Simulation summary

a Pca2_1 Hf₀.₅Zr₀.₅O₂ (111) slab in vacuum (8 cation layers) (P along c, Hf and Zr ordered on alternate planes, F substituted for 4 O per 45 Å² on each face, 2 F per O removed) was studied in LDA on r2SCAN+rVV10 geometries (remark: not checked against measurements), where its bulk energy of the parent phase with respect to monoclinic P21/c bulk equals 43.3 meV per cation and its difference in vacuum energy level, positively poled face minus negatively poled face equals -2.57 eV.

Within HSE06 ΔSCF, an O atom (bonded to 1 Si at 1.71 Å and 2 Al at 1.84 to 2.07 Å; 4.3 Å from the defect's centre; 0.9 Å into the amorphous Al2O3 from the interface) at an O vacancy (charge +2; 0.5 Å into the amorphous SiO2 from the interface) in a stack of amorphous Al2O3 on amorphous SiO2 (remark: atoms' shifts narrowly missed their lab check; one small model of the interface) is found to have a ΔBE (O 1s, same atom, with defect minus without) of 2.32 eV.

Within ωB97M-V//ωB97X-D3(BJ), the gas-phase ion-pair formation e⁻ + SiMeI2 → SiMeI⁺ + I⁻ + e⁻ (remark: not checked against measurements) is found to have a thermodynamic energy threshold E_thr at 0 K of 7.13 eV.

F at a subsurface interstitial site of the Al/Co-terminated CoAl(110) surface (1.5 F atoms/nm², lowest-energy site 2.15–4.3 Å below the surface) was studied in BEEF-vdW on rescaled rev-vdW-DF2 geometries (remark: the same calculation in rev-vdW-DF2 missed its lab check on pure metals), where its F absorption energy relative to gas-phase HF − ½ H₂ (negative = exothermic) equals 3.55 eV and its energy referenced to fluorine adsorbed on the surface equals 4.46 eV.

MoO2Cl2 adsorbed on a full inhibitor layer of acetylacetone (enol) (bound by Hacac + OH* → C5H7O2* + H2O; 3.0 per nm²), less one molecule per cell, on hydroxylated monoclinic ZrO2(-111), with 4.5 bridging OH per nm² (1.33 nm² cell) was studied in optB88-vdW//r2SCAN+rVV10 (remark: not checked against measurements; the reference layer relaxed to a lower form), where its non-dissociative adsorption energy (negative if bound) equals -1.37 eV.

The reaction [C6H17N2Si]* + Ru(tmm)(CO)3 → [C6H17N2Si]Ru(tmm)(CO)2* + CO (Ru(tmm)(CO)3 = tricarbonyl(trimethylenemethane)ruthenium) at a full inhibitor layer of bis(dimethylamino)dimethylsilane (bound by SiMe2(NMe2)2 → SiC6H17N2* + ½ H2; 1.9 per nm²) on bare (0001) face of ruthenium (supercell area of 1.57 nm²) was studied in r2SCAN+rVV10 (remark: not checked against measurements; an unconfirmed saddle), where its TS energy relative to separated reactants equals 1.41 eV and its ΔE‡ (from the adsorbed state) equals 1.92 eV.

Within r2SCAN+rVV10, tricarbonyl(trimethylenemethane)ruthenium adsorbed on a full inhibitor layer of CF3COOH (bound by CF3COOH → C2O2F3* + ½ H2; 5.6 per nm²), less one molecule per cell, on bare TiN(100) (1.78 nm² cell) (remark: its electronic state is in doubt) is found to have a closest H···F contact, H of the molecule to F of an inhibitor of 2.31 angstrom, a z(Ru, precursor) − z(top heavy atom, undisturbed layer) of 1.8 angstrom and a q_Bader of the adsorbed molecule of 0.03 e.

the reaction Al(CH3CH(CH2)CH3)2(Cp)* → Al(CH3CH(CH2)CH3)(Cp)* + CH3CH(CH2)CH3* on Al-terminated θ-CuAl2(001) was studied in harmonic transition-state theory on rev-vdW-DF2 (remark: this method missed its lab check on barriers; a bond is so stretched that an adsorbate may be little more than its pieces), where its log10(k_rev/s⁻¹) at 300 °C, per site at unit coverages equals 7.8.

Within DD-PBE0 on HSE06 geometries, Pd on Si's site in diamond cubic Si (Fd-3m) (charge -1, spin 1/2, about C1 symmetry, nucleus: Si with 3 Si at 2.34 to 2.37 Å and 1 Pd at 2.35 Å, 2.35 Å from the atom with the most spin) (remark: not the lowest state that a search found; the ground state is unsure) is found to have a spin-up minus spin-down electron count in the atom's Voronoi cell of 0.167 electrons.

Within r2SCAN with half a core hole, an O atom (of a hydroxyl; neighbours Ga at 1.91 Å (which has 5 O), Ga at 1.95 Å (5 O); H at 0.978 Å; 0.98 Å from the defect) at interstitial H (charge +1; as a hydroxyl; nearest metals Ga at 2.4 Å, In at 2.5 Å, Ga at 2.5 Å, In at 2.6 Å and In at 3.3 Å) in amorphous InGaO_x (In/Ga = 3/1) (remark: such values missed their lab check; a learned potential made the glass) is found to have a defect-induced shift of the same atom's O K-edge onset of 2.40 eV and a centre-of-gravity shift of the O K-edge absorption spectrum with respect to the same atom in the defect-free cell of 1.63 eV.

Within r2SCAN-D4/SMD//B3LYP-D4, the wet-etch step in which aqueous OH⁻ breaks the Si-N bond of the SiCN cluster model Si(NH₂)₃-NHCH₃ (microsolvated by 3 extra waters, 1 mol/L etchant, associative route) (remark: this method missed its lab check; ωB97M-V's Si-N barriers are far below those from measured etch rates) is found to have an activation free energy at 25 °C (largest rise from the reactants or any earlier minimum) of 70.4 kJ mol⁻¹ and a common logarithm of the transition-state theory (TST) rate per bond per second in 1 molar etchant at 25 °C of 0.5.

the gas-phase dissociative ionization e⁻ + Hf(NMe2)4 → Hf(NMe2)3⁺ + NMe2 + 2 e⁻ was studied in r2SCAN-D4//ωB97X-D3(BJ) (remark: not checked against measurements), where its thermodynamic energy threshold E_thr at 0 K equals 9.09 eV.

Within DFT-r2SCAN, the complex formed by B on the Mg site and B on the Mg site in rock-salt MgO (minimum-energy configuration at every charge state) (remark: not checked against measurements) is found to have a relaxation volume for q = +2, E_F at the VBM of 6.4 Å3, a charge-state +2 relaxation volume, Fermi level pinned to the conduction band edge of 26.0 Å3, a minimum dE_f/dε over defect orientations for biaxial tensile strain in the (001) plane, q = +2, E_F at the VBM of -104 meV/%, a largest (most positive) strain derivative of the formation energy among defect orientations, (001) biaxial tension, charge state +2, Fermi level at the valence band maximum of -75 meV/%, a minimum ∂E_form/∂ε over orientations, uniaxial tension along [110] with lateral relaxation, charge state +2, Fermi level at E_v of -95 meV/% and a formation energy change per unit tensile strain under [110] uniaxial stress, highest value over orientations, q = +2, E_F at the valence band maximum of 21 meV/%.

Within DFT (LDA), (La, H) co-doped rutile TiO₂ (1 Ti-site La and 1 interstitial H in 16 f.u.) (most stable ordering identified (P1), optimized at zero stress, undistorted rutile axes labeled so that a ≤ b) (remark: not checked against measurements; the rutile cell is partly reconstructed; the rutile cell can't hold a distortion that may lower it; the cell is polar, so this may be a frozen ferroelectric's response; undoped rutile TiO2 comes out much too soft; includes local shifts around the defects) is found to have an ionic contribution to the polarization based on formal charges of 10.0 μC/cm2.

the gas-phase dissociative electron attachment e⁻ + Zn(OH)(dmap) → Zn(dmap) + OH⁻ (dmap: 1-dimethylamino-2-propoxo) was studied in r2SCAN-D4//ωB97X-D3(BJ) (remark: not checked against measurements), where its thermodynamic energy threshold E_thr at 0 K equals 2.58 eV.

Within DFT-r2SCAN, an In atom (bonded to 6 O at 2.14 to 2.47 Å) in amorphous In-Zn oxide (In:Zn = 2:1) (defect-free, quenched sample 2) (remark: such values missed their lab check, which had only other elements; a learned potential made the glass) is found to have a ¹¹⁵In nuclear quadrupole coupling constant (C_Q) of 186 MHz and a quadrupolar asymmetry parameter η_Q of 0.20.